When the band of the Si-O stretch of OH bonded to Si (mixed with the motion of the slab's own bonds; the lower in wavenumber of 2 such; 2 modes per cell) at the reacting site after the step O-H* + O-HfCl3* → (O)2HfCl2* + HCl (earlier: HfCl4 binds at O-H and loses Cl as HCl) on a-SiO2 surface at a coverage of 4.1 OH/nm² (simulation cell of 1.5 nm²) is calculated with r²SCAN+rVV10 (remark: one small patch, and a learned potential made the glass; the product may have lower forms), the mean bond length ⟨r⟩ of the stretching bonds is 1.618 Å, the bond-parallel Cartesian force constant k∥ between the two bonded atoms is 28.6 eV/Å² and the contribution of the assigned motion to the band is 55 %.
When the band of the symmetric C-H stretch of CH3 bonded to Si (one mode per cell) at the reacting site after the step SiH3CH3(g) → SiH2CH3* + H* (at the two atoms of one dimer (bare Si and bare Si)) on adsorbate-free Si(001)-(2x1) (simulation cell of 2.4 nm²) is calculated with PBEsol (remark: the product may have lower forms), the mean bond length ⟨r⟩ of the stretching bonds is 1.103 Å.
When the band of the C-C stretch of CH bonded to two C and Hf (mixed with the bend of CH bonded to two C and Hf; the 2nd highest in wavenumber of 3 such; 6 modes per cell) at the reacting site after the step N-H* + Hf(MeCp)2Me(OMe) → N-Hf(MeCp)2(OMe)* + CH4 on (0001)-oriented β-Si3N4 with 6.0 NH2 and 6.0 NH surface species per nm² (simulation cell of 1.5 nm²) is calculated with rev-vdW-DF2 (remark: the product may have lower forms), the mean bond length ⟨r⟩ of the stretching bonds is 1.419 Å.
When the band of the Hf-N stretch of N bonded to two C and Hf (mixed with the rock of CH3 bonded to C; the higher in wavenumber of 2 such; one mode per cell) at the reacting site after the step Ge-H* + Hf(NEtMe)4 → Ge-Hf(NEtMe)3* + HNEtMe on (2×1)-reconstructed Ge(100) surface with each dimer atom capped by a single H (simulation cell of 1.3 nm²) is calculated with r²SCAN+rVV10 (remark: the product may have lower forms), the mean bond length ⟨r⟩ of the stretching bonds is 2.010 Å, the bond-parallel Cartesian force constant k∥ between the two bonded atoms is 19.7 eV/Å² and the contribution of the assigned motion to the band is 26 %.
We ran r²SCAN+rVV10 on the band of the O-H stretch of hydrogen-bonded OH bonded to two Al (the higher in wavenumber of 2 such; 2 modes per cell) at the reacting site after the step O-H* + O-MoF5* → (O)2MoF4* + HF (earlier: MoF6 binds at O-H and loses F as HF) on hydroxylated α-Al2O3(0001) with a bridging OH density of 15.3 nm⁻² (simulation cell of 1.4 nm²) (remark: the product may have lower forms) and found that its mean bond length ⟨r⟩ of the stretching bonds is 0.968 Å, its bond-parallel Cartesian force constant k∥ between the two bonded atoms is 45.8 eV/Å² and its hydrogen-bond length from H to F or O is 1.98 Å.
We ran rev-vdW-DF2 on the band of the O-H stretch of hydrogen-bonded OH bonded to two Hf (one mode per cell) at the reacting site after the step O-H* + SiMe2(NMe2)2 → O-SiMe2(NMe2)* + HNMe2 on hydroxylated m-HfO2(-111) surface (OH coverage: 2.3 nm⁻² terminal, 2.3 nm⁻² bridging) (simulation cell of 1.3 nm²) (remark: the product may have lower forms) and found that its mean bond length ⟨r⟩ of the stretching bonds is 0.988 Å.